a single He atom on freestanding pristine 1L h-BN (at the maximum of the minimum-energy path through the sheet) was studied in r²SCAN+rVV10, where its widening of the opening (mean in-plane move of the nearest B atoms away from the guest) equals 0.08 Å and its widening of the opening (mean in-plane move of the nearest N atoms away from the guest) equals 0.14 Å.
one Ne atom on free-standing monolayer 1H-WSe2 with one Se vacancy in the upper face (at the transition state for passing through) was studied in r²SCAN+rVV10 (remark: bonds of the sheet break open; new bonds form within the sheet), where its widening of the opening (mean in-plane move of the nearest Se atoms away from the guest) equals 0.60 Å, its largest displacement of an atom of the sheet equals 1.64 Å, its deformation energy of the sheet equals 5.39 eV and its net spin moment equals 0.00 μB.